First-principles data

[r2SCAN+U] TiNb₃O₆ [R-3]: elongation of the equilibrium shape = 1.48, flatness of the equilibrium shape = 1, share of the equilibrium shape on its main form of face = 99 %, mean surface energy of the equilibrium shape = 0.93 J/m², formation energy of a 5 nm particle = -2.721 eV per atom
[DFT (r2SCAN)] HfGeSe [P4/nmm]: elongation of the equilibrium shape = 1, flatness of the equilibrium shape = 3.718, share of the equilibrium shape on its main form of face = 64 %, mean surface energy of the equilibrium shape = 0.57 J/m², formation energy of a 5 nm particle = -0.930 eV per atom, sphericity of the equilibrium shape = 0.70
[r2SCAN+rVV10] HfZr₂N₂H [P-3m1]: elongation of the equilibrium shape = 1, flatness of the equilibrium shape = 1.225, share of the equilibrium shape on its main form of face = 46 %, mean surface energy of the equilibrium shape = 1.88 J/m², formation energy of a 5 nm particle = -1.321 eV per atom, sphericity of the equilibrium shape = 0.88
[DFT (r2SCAN)] V5Ge [Cmmm]: elongation of the equilibrium shape = 1.07, flatness of the equilibrium shape = 1.06, share of the equilibrium shape on its main form of face = 35 %, mean surface energy of the equilibrium shape = 2.464 J/m², formation energy of a 5 nm particle = 0.044 eV per atom, sphericity of the equilibrium shape = 0.94